Computed values

Crystal & Symmetry & Case & Theory & Remark & Result \\
\hline
Nb₅B₆ & Cmmm & r2SCAN-relaxed structure, a < c < b & DFT-PBEsol & - & ρλ along the a axis at constant λ 11.5 ×10⁻¹⁶ Ω m²; product of bulk resistivity and electron mean free path for current along b, with constant mean free path 12.3 ×10⁻¹⁶ Ω m²; ρ₀λ product along c (constant mean free path approximation) 13.8 ×10⁻¹⁶ Ω m²; ρ0λ from the directionally averaged conductivity in the constant-mean-free-path approximation 12.4 ×10⁻¹⁶ Ω m² \\
Co(iPr-dad)2 adsorbed on Si-terminated CoSi2(111) precovered with 4.0 I per nm² & - & 1.49 nm² cell, iPr-dad: 1,4-diisopropyl-1,4-diazabutadiene & rev-vdW-DF2 & this method missed its lab check on clean surfaces & adsorption energy (negative values indicate binding) -1.31 eV; shift in adsorption energy vs. the clean surface (positive if weaker) 0.19 eV \\
low-density a-InGaZnO₄ (ρ = 5.24 g/cm³) & - & O atom (bonded to 2 In and 1 Zn; 3.81 Å from the defect) at interstitial H (charge +1; as a hydroxyl; nearest metals Ga at 2.5 Å, Ga at 2.6 Å, Zn at 2.6 Å, In at 2.7 Å and Ga at 2.9 Å) & HSE06 on r2SCAN geometries & such values missed their lab check; a learned potential made the glass & ¹⁷O quadrupolar coupling constant C_Q 4.31 MHz \\
R3m-phase InGaZnO₄ doped on the O site at F/(F + O) = 6.25 at.% (3.1×10²¹ F atoms/cm³) & - & crystal with Ga and Zn in separate layers, periodic array of neutral dopants, site beside 1 Ga and 3 Zn, at the undoped r2SCAN lattice, site symmetry 3m, no spin-orbit coupling & LAK on r2SCAN geometries & the same calculation in HSE06 missed its lab check; another form is close in energy, and other methods may prefer it & theoretical doping-induced band gap change between the host-like band edges 0.102 eV \\
gaseous RuH(CH3)CpI(CO) & - & - & ωB97X-D3(BJ) & - & μ 5.88 D \\
α-Al₂O₃ & R3̄c & cobalt in an interstitial position (Coᵢ), total magnetic moment 0 μB for q = -1 and 1 μB for q = -2 & DFT (r2SCAN) & a lower electronic state was found; one vibration describes it poorly; one charge would lose its carrier to a band; such values missed their lab check & electron–phonon coupling strength (Huang–Rhys factor) in charge state -1, from the geometry of charge state -2 92; energy of the effective phonon mode at charge -1, 1D configuration coordinate for the -1/-2 transition 34 meV; energy of the effective phonon mode at charge -2, 1D configuration coordinate for the -1/-2 transition 38 meV; emission FWHM at 0 K for hole capture in charge state -2 0.56 eV \\
gaseous NiCl(PH3) & - & name: chloro(phosphine)nickel & ωB97M-V//ωB97X-D3(BJ) & not checked against measurements & ionization energy (adiabatic) 8.35 eV \\
a-InGaZnO (In:Ga:Zn = 2:3:1) & - & Ga atom (bonded to 5 O; 3.56 Å from the defect) at an O vacancy (charge +2; the missing O was bonded to 1 In and 2 Ga; nearest metals In at 2.1 Å, Ga at 2.3 Å, Ga at 2.5 Å, Ga at 2.6 Å and Ga at 3.5 Å) & LAK on r2SCAN geometries & such values missed their lab check; a learned potential made the glass & quadrupole interaction constant C_Q of the ⁷¹Ga nucleus 14.5 MHz \\
clean InP(001)-(2×4) in the mixed-dimer model & - & reaction Sb(CH3)3(g) → Sb(CH3)2* + CH3* (dissociative adsorption; Sb(CH3)2 goes to the In atom and CH3 to the P atom) at the two atoms of one dimer (bare In and bare P), 2.77 nm² surface cell & transition-state theory on HSE06-D3(BJ)//r2SCAN+rVV10 & r2SCAN+rVV10 missed its lab check on barriers & log10(rate/s⁻¹) per free site from the gas at 1 Torr, 400 °C -11.0; log10(rate/s⁻¹) per free site from the gas at 1 Torr, 550 °C -8.6; log10(rate/s⁻¹) per free site from the gas at 1 Torr, 700 °C -7.0; log10 of the rate constant in s⁻¹ from the adsorbed state at 400 °C -6.4; log10 of the rate constant in s⁻¹ from the adsorbed state at 550 °C -2.9; log10 of the rate constant in s⁻¹ from the adsorbed state at 700 °C -0.4 \\
a-InGaZnO (In:Ga:Zn = 10:1:1) & - & O atom (neighbours Zn at 2.02 Å (which has 5 O), In at 2.12 Å (5 O), In at 2.19 Å (6 O), In at 2.23 Å (6 O); 2.54 Å from the defect) at an O vacancy (charge 0; the missing O was bonded to 4 In; nearest metals In at 1.7 Å, In at 2.3 Å, In at 2.6 Å, In at 2.7 Å and Ga at 3.4 Å), broadening width 1 eV, energies corrected to reproduce the experimental peak in ZnO & r2SCAN with a full core hole & not checked against measurements; a learned potential made the glass; it may ionize in a larger cell & O K-edge absorption cross section at the 1st of 4 peaks 0.68 Mb; O K-edge absorption cross section at the 2nd of 4 peaks 0.94 Mb; photoabsorption cross-section σ at the 3rd of 4 O K-edge peaks 0.66 Mb; peak absorption cross section σ_peak at the oxygen K edge (4th peak out of 4) 0.38 Mb \\
the gas-phase ion-pair formation e⁻ + Mo(NtBu)2Br2 → Mo(NtBu)2Br⁺ + Br⁻ + e⁻ & - & - & r2SCAN-D4//ωB97X-D3(BJ) & not checked against measurements & Eth (thermochemical, 0 K) 7.53 eV \\
O⁻ + HfO dissociation channel of isolated HfO₂⁻ & - & - & ωB97M-V//ωB97X-D3(BJ) & not checked against measurements & dissociation energy at 0 K 5.88 eV \\
GaMe2Cl adsorbed on bare Cu(111) & - & coverage 1.14 per nm², reacted: split into GaC2H6 (on Cu) and Cl (on Cu), 1 Ga-Cl bond opened & vdW-DF2 & - & shortest Ga(adsorbate)-Cu(surface) bond length 2.75 Å \\
CO₂ adsorbed on the Ir(111) surface precovered with 13.6 × 10^14 F atoms/cm² & - & surface cell area 1.03 nm² & r2SCAN+rVV10//rev-vdW-DF2 & the same calculation in rev-vdW-DF2 missed its lab check on clean surfaces; it binds differently on the clean surface & shift in adsorption energy vs. the clean surface (positive if weaker) -0.82 eV \\
amorphous gallium-zinc oxide (5:1 Ga:Zn) & - & Ga atom (neighbours O at 1.82, 1.85, 1.87 and 1.87 Å; nearest metal Ga at 2.79 Å; 4.12 Å from the defect) at an O vacancy (charge +1; the missing O was bonded to 3 Ga; nearest metals Ga at 1.6 Å, Ga at 2.3 Å, Ga at 2.5 Å, Ga at 2.9 Å and Ga at 3.3 Å) & LAK on r2SCAN geometries & a learned potential made the glass; it may ionize in a larger cell; this form is never the stable one in HSE06 & s-orbital spin population in the atom's PAW sphere 0.007 electrons; p-projected spin density integrated over the atomic PAW sphere 0.005 electrons; d spin density integrated over the atom's PAW sphere 0.001 electrons \\
rock-salt TaC & Fm3̄m & fluorine replacing carbon (F(C)) & DFT-PBEsol & not checked against measurements & V_rel 4.9 Å3; strain derivative of the formation energy under tensile biaxial strain in the (001) plane -176 meV/%; formation energy change per unit tensile strain under [100] uniaxial stress -76 meV/% \\
gas-phase reaction Cu(OEt) → Cu(OH) + C2H4 & - & - & transition-state theory on ωB97M(2)//PBE0-D3(BJ) & not checked against measurements & log10 of the high-pressure-limit rate constant in s⁻¹ at 200 °C -12.5; log10 of the high-pressure-limit rate constant in s⁻¹ at 300 °C -8.0; log10 of the high-pressure-limit rate constant in s⁻¹ at 400 °C -4.8 \\
amorphous indium-gallium oxide (2:1 In:Ga) & - & H atom (neighbours Ga at 1.54 Å (which has 3 O); nearest O at 2.46 and 2.53 Å) at interstitial H (charge -1; as H on metal; nearest metals Ga at 1.5 Å, Ga at 2.6 Å, Ga at 2.9 Å, In at 2.9 Å and In at 3.3 Å) & DFT (r2SCAN) & such values missed their lab check, which had only other elements; a learned potential made the glass; usually not the lowest form at this charge; includes a lasting rearrangement of the glass & ²H quadrupole coupling constant C_Q 0.080 MHz; quadrupole asymmetry parameter η 0.04 \\
adsorbate-free Si(001)-(2×1) & - & reaction SiH3Cl(g) → SiH2Cl* + H* (dissociative adsorption; SiH2Cl goes to the Ge atom and H to the Si atom) at the two atoms of one dimer (bare Si and bare Ge), 2.36 nm² surface cell & r2SCAN+rVV10 & - & Si-Ge bond length of the newly formed bond in the product 2.37 Å; H-Si bond length of the newly formed bond in the product 1.49 Å \\
aqueous [Ti(C6H5O2)(OH)(H2O)4]²⁺ & - & octahedral, singlet, ligand bound by 1 phenolic O, protonated at phenolic O; ligand, in any protonation state: catecholate & B3LYP-D4/C-PCM with no outer waters & - & bond length from Ti to the ligand's phenolic O 1.776 Å; Ti–OH distance 1.783 Å; d_min(Ti–OH2) 2.079 Å; longest Ti–O(aqua) distance 2.133 Å \\
3C-SiC (F-43m) with Ga on 3.12% of the Si sites (1.5×10²¹ cm⁻³) & - & periodic array of neutral dopants, at the undoped r2SCAN lattice, site symmetry -43m & DFT (r2SCAN) & not checked against measurements & avg. NN bond length at the Ga atom 1.996 Å; Ga offset from the regular lattice position 0.00 Å; average first-shell distance around the replaced atom in the undoped lattice 1.887 Å \\
solid Ru(C5Me5)(C5H7N2) (C5H7N2 has SMILES Cc1cc(C)[n-]n1) & - & molecular crystal, space group P212121, 4 formula units per primitive cell & r2SCAN+rVV10//rev-vdW-DF2 & the same calculation in rev-vdW-DF2 missed its lab check on differences between like compounds & vibrationless sublimation energy Δ_subE at 0 K 127.3 kJ/mol; ΔH_sub(298 K) 120.7 kJ/mol \\
amorphous HfO₂/amorphous In₂O₃ heterostructure & - & model's 6 O atoms bonded to three Hf and one In in the amorphous HfO2 in a stack & PBEsol on HSE06 geometries & atoms' shifts narrowly missed their lab check; one small model of the interface; includes this model's interface dipole & avg. initial-state O 1s CLS vs. mean BE in the a-In₂O₃ interior -0.30 eV; minimum O 1s binding-energy shift in the initial-state approximation, referenced to the mean line inside the amorphous In₂O₃ layer -0.65 eV; maximum initial-state O 1s core-level shift relative to the mean line inside the amorphous In₂O₃ -0.15 eV \\
gas-phase ligand exchange Nb((CH3)3CN)(N(CH3)2)3 + AlH3 → NbH((CH3)3CN)(N(CH3)2)2 + AlH2(N(CH3)2) & - & - & ωB97X-D3(BJ) & - & ΔS_rxn at 298 K and 1 bar 39.2 J/(mol K); change in zero-point energy on reaction 5.7 kJ/mol \\